Q: What does r2SCAN+SOC give for a neutral silver-site vacancy (site 4 of 4) in triclinic CuAg7 (P-1, #2) (Cu-rich environment, 24 atoms per supercell) (remark: doubtful: it includes the strain energy of another functional's geometry)?
A: The defect formation enthalpy ΔHf is 0.9 eV.

Q: What does SevenNet-l3i5 (machine-learned potential) give for a neutral titanium-site vacancy (site 1 of 2) in hexagonal BiSnTi4N2 (P-6m2, #187) (32-site supercell, all Δμ = 0 relative to the elemental phases)?
A: The defect formation enthalpy ΔHf is 1.6 eV.

Q: What does r2SCAN+rVV10 give for a neutral oxygen-site vacancy (4-fold site) in rhombohedral MnBaS2O8 (R-3, #148) (36-site supercell, all Δμ = 0 relative to the elemental phases) (remark: doubtful: it includes the strain energy of another functional's geometry)?
A: The defect formation enthalpy ΔHf is 3.3 eV.

Task: estimate the r2SCAN+D3(BJ)-ATM result for a neutral Se vacancy (site 4 of 5) in a sheet of Ga6Se5S (36-atom cell, from the pure elements) (remark: doubtful: it includes the strain energy of another functional's geometry).
Answer: defect formation enthalpy ΔHf 3.1 eV

Q: What does DFT (r2SCAN) give for a neutral Ge vacancy in GeSiO4 (P21/c) (36-atom cell, from the pure elements)?
A: The defect formation enthalpy ΔHf is 11.9 eV.

Q: What does r2SCAN-L give for a neutral iridium-on-silicon antisite defect in tetragonal NiIr3Si2 (P-4m2, #115) (24-site supercell, all Δμ = 0 relative to the elemental phases) (remark: doubtful: it includes the strain energy of another functional's geometry)?
A: The defect formation enthalpy ΔHf is 3.5 eV.

Task: estimate the DFT (PBEsol) result for a neutral cobalt-site vacancy in cubic AlCoBe4 (F-43m, #216) (48-site supercell, all Δμ = 0 relative to the elemental phases).
Answer: defect formation enthalpy ΔHf 4.2 eV

Q: What does r2SCAN+rVV10 give for a neutral selenium-on-ruthenium antisite defect in cubic RuSeTe (P213, #198) (24-site supercell, all Δμ = 0 relative to the elemental phases)?
A: The defect formation enthalpy ΔHf is 3.9 eV.

Q: What does PET-OMAD-S+D3(BJ) (machine-learned potential) give for a neutral arsenic-site vacancy (site 1 of 2) in orthorhombic Ga8P3As3Sb2 (Amm2, #38) (32-site supercell, all Δμ = 0 relative to the elemental phases)?
A: The defect formation enthalpy ΔHf is 2.5 eV.

Task: estimate the hybrid DFT (HSE06) result for a neutral tin-site vacancy (next to 4 Se and 2 Te) in orthorhombic SnPbSeTe (Pmm2, #25) (32-site supercell, all Δμ = 0 relative to the elemental phases) (remark: doubtful: it includes the strain energy of another functional's geometry).
Answer: defect formation enthalpy ΔHf 1.2 eV

Task: estimate the hybrid DFT (HSE06) result for a neutral Cu vacancy (9-fold site) in LaCu4Ga6 (P-6m2) (33-atom cell, from the pure elements) (remark: doubtful: it includes the strain energy of another functional's geometry).
Answer: defect formation enthalpy ΔHf 0.3 eV

Task: estimate the DFT (PBEsol) result for a neutral zinc-site vacancy (next to 4 Se) in trigonal Zn2Cd2SSe3 (P3m1, #156) (32-site supercell, all Δμ = 0 relative to the elemental phases).
Answer: defect formation enthalpy ΔHf 3.3 eV